First-principles data

PET-OMat run on CsFeMo2O8 in P-3, trigonal, temperature: 800 finished: linear thermal expansivity α averaged over 300–800 K in MD with a foundation potential = 23.3 ×10⁻⁶ K⁻¹, axial CTE anisotropy α_max − α_min (300–800 K, universal MLIP MD) = 57.2 ×10⁻⁶ K⁻¹